silicon, magnesium substitutional, charge -1, spin 1/2, about C3v symmetry, nucleus: Si with 4 Si at 2.32 to 2.36 Å, 2.32 Å from the atom with the most spin, mean of 3 alike; r2SCAN on HSE06 geometries; net spin on the atom (in its Voronoi cell): 0.018 electrons